First-principles data

ZrCa₆Se₈ (Fm-3m), -2.25% biaxial strain in the (001) plane, other dimensions held; PET-MAD-S 1.6 (machine-learned potential); lowest zone-center optical phonon frequency (negative if imaginary) 59.59 1/cm
ordered Hf₀.₅Ti₀.₅Se₂ (P2/m); r2SCAN+D3(BJ); lowest zone-center optical phonon frequency (negative if imaginary) -47.98 1/cm
Ga₂Ti₆N (P-3m1); DFT (PBEsol); lowest zone-center optical phonon frequency (negative if imaginary) 94.86 1/cm
Mg₃HgSe₃Te (P3m1), +1.2% biaxial strain in the (11-20) plane; DFT (PBEsol); lowest zone-center optical phonon frequency (negative if imaginary) 22.92 1/cm